| Compound | Symmetry | Theory | Calculated band gap [eV] |
|---|---|---|---|
| stannite CdCu2GeTe4 | - | CAM-B3LYP | 3.0 |
| CuHfSi | P63/mmc | DFT (LDA) | 0.0 |